First-principles data

Compound	Space group	Case	Theory	Result
Mg2ScGe	No. 123	neutral magnesium-on-germanium antisite defect (MgGe), calculated in a cell of 32 atoms	r2SCAN+D3(BJ)-ATM	density of states within about 0.4 eV of the Fermi level 0.368 states/eV per atom
Ni6In2SnSb	No. 187	neutral vacant nickel site (VNi) (next to 3 In, 5 Ni and 3 Sn), calculated in a cell of 30 atoms	HSE06	density of states within about 0.4 eV of the Fermi level 0.398 states/eV per atom
FeCoPd2P2	No. 115	antimony dopant on a phosphorus site (SbP), 1/8 substitution	mBEEF	density of states within about 0.4 eV of the Fermi level 0.560 states/eV per atom
Hf3PTe3	P21/m	neutral Te vacancy (3-fold site), 28-atom cell	BEEF-vdW	density of states within about 0.4 eV of the Fermi level 0.447 states/eV per atom
FePd7	No. 225	-	PBEsol	density of states within about 0.4 eV of the Fermi level 1.228 states/eV per atom; spin polarisation near the Fermi level -31.50 %; largest spin moment on one atom 3.392 μB
SrRuZnP	P4/nmm	neutral Zn vacancy, 32-atom cell	PBEsol	density of states within about 0.4 eV of the Fermi level 0.485 states/eV per atom
cubic perovskite SrFeO3	No. 221	nickel dopant on an iron site (NiFe), 1/8 substitution	r2SCAN+rVV10	density of states within about 0.4 eV of the Fermi level 0.128 states/eV per atom; spin polarisation near the Fermi level 21.09 %; net spin moment of the cell 27.52 μB; largest spin moment on one atom 3.167 μB
Si4C	No. 141	arsenic dopant on a silicon site (AsSi) (next to 2 C), 1/40 substitution	GFN1-xTB (tight binding)	density of states within about 0.4 eV of the Fermi level 0.154 states/eV per atom
Rh2Al5	P63/mmc	Sn substituting for Al (next to 8 Al and 4 Rh), 1 in 20	HSE12s	density of states within about 0.4 eV of the Fermi level 0.186 states/eV per atom
Mo3P	No. 121	selenium dopant on a phosphorus site (SeP), doped with 12.5% selenium	r2SCAN+rVV10	density of states within about 0.4 eV of the Fermi level 0.672 states/eV per atom
SrRhCoO6	No. 149	neutral cobalt self-interstitial (Co_i), calculated in a cell of 27 atoms	PBEsol	density of states within about 0.4 eV of the Fermi level 0.721 states/eV per atom; spin polarisation near the Fermi level -10.87 %; net spin moment of the cell 3.164 μB; largest spin moment on one atom 0.395 μB
CaScSe2	No. 123	hafnium dopant on a calcium site (HfCa), 1/8 substitution	LDA	density of states within about 0.4 eV of the Fermi level 0.437 states/eV per atom
Hf2FeIn	P4/mmm	Co substituting for Fe, 25% Co	r2SCAN	density of states within about 0.4 eV of the Fermi level 0.683 states/eV per atom; spin polarisation near the Fermi level 11.49 %; largest spin moment on one atom 1.313 μB
Ir5Al	No. 65	-	LDA	density of states within about 0.4 eV of the Fermi level 0.868 states/eV per atom
Zr6Al2P	No. 157	neutral aluminum-on-phosphorus antisite defect (AlP), calculated in a cell of 54 atoms	PBEsol	density of states within about 0.4 eV of the Fermi level 1.064 states/eV per atom
TiMnRh2	P4/mmm	Cu substituting for Mn, 1 in 8	PBEsol	density of states within about 0.4 eV of the Fermi level 0.506 states/eV per atom; spin polarisation near the Fermi level 14.40 %; net spin moment of the cell 33.84 μB; largest spin moment on one atom 3.825 μB
ZrPtSe2Te2	No. 164	neutral vacant selenium site (VSe), calculated in a cell of 24 atoms	HSE06+D3(BJ)	density of states within about 0.4 eV of the Fermi level 0.244 states/eV per atom
Co2Pd4Ni5	No. 12	-	optPBE-vdW	density of states within about 0.4 eV of the Fermi level 1.292 states/eV per atom; spin polarisation near the Fermi level -65.00 %; largest spin moment on one atom 1.856 μB
Mg3Y3PtCuZn	No. 143	neutral vacant yttrium site (VY), calculated in a cell of 27 atoms	HSE06	density of states within about 0.4 eV of the Fermi level 0.652 states/eV per atom
Mg5LaY2	Fmmm	-	MS-B86bl	density of states within about 0.4 eV of the Fermi level 0.746 states/eV per atom
Y4AsTe3	No. 65	nickel dopant on an arsenic site (NiAs), 1/4 substitution	r2SCAN	density of states within about 0.4 eV of the Fermi level 0.432 states/eV per atom
ordered MgHf0.5Zr1.5N3	No. 12	-	r2SCAN	density of states within about 0.4 eV of the Fermi level 0.215 states/eV per atom
Ga8Ge	No. 12	lithium dopant on a gallium site (LiGa) (next to 8 Ga and 1 Ge), 1/24 substitution	PBEsol	density of states within about 0.4 eV of the Fermi level 0.408 states/eV per atom
MgSc4Ag2Zn	R-3m	Pb substituting for Mg, 1 in 4	r2SCAN	density of states within about 0.4 eV of the Fermi level 0.854 states/eV per atom
beta1-Ni3Si	-	-	r2SCAN	density of states within about 0.4 eV of the Fermi level 0.596 states/eV per atom
Ca5InSi2	Fmmm	neutral N interstitial, 32-atom cell	MS0	density of states within about 0.4 eV of the Fermi level 0.507 states/eV per atom
GeSi7	R-3m	As substituting for Ge, under +0.8% of biaxial strain in the (0001) plane ({111} on the underlying cubic axes), 1 in 4	PBEsol	density of states within about 0.4 eV of the Fermi level 0.446 states/eV per atom
La2AgCu3Al4	No. 115	neutral copper-on-aluminum antisite defect (CuAl) (site 3 of 3), calculated in a cell of 30 atoms	r2SCAN+SOC	density of states within about 0.4 eV of the Fermi level 0.584 states/eV per atom
Cu5In	No. 189	-	HSE06	density of states within about 0.4 eV of the Fermi level 0.234 states/eV per atom
RuI3	No. 193	iron dopant on a ruthenium site (FeRu), 1/6 substitution	LDA	density of states within about 0.4 eV of the Fermi level 0.988 states/eV per atom; spin polarisation near the Fermi level -0.45 %; net spin moment of the cell 2.721 μB; largest spin moment on one atom 3.250 μB
BaCa6Mg2	No. 123	neutral vacant magnesium site (VMg), calculated in a cell of 36 atoms	r2SCAN	density of states within about 0.4 eV of the Fermi level 1.120 states/eV per atom
Ti2Si3	No. 69	antimony dopant on a silicon site (SbSi) (site 1 of 2), 1/18 substitution	optB88-vdW	density of states within about 0.4 eV of the Fermi level 0.417 states/eV per atom